Simulation summary

Ca₂LaNbO₆ (space group C2/m) | r2SCAN+D3(BJ)-ATM | atomic volume 14.2 Å3/atom
Mg₂Ir₂P (space group P4/mbm) | PET-OMat-S (machine-learned potential) | lowest optical phonon frequency at Γ (imaginary shown as negative) -159.3 cm⁻¹